First-principles data

monoclinic Ni3 Pt1 Si4 (space group Pm) by r²SCAN+rVV10 => density of states within about 0.4 eV of the Fermi level 0.271 states/eV per atom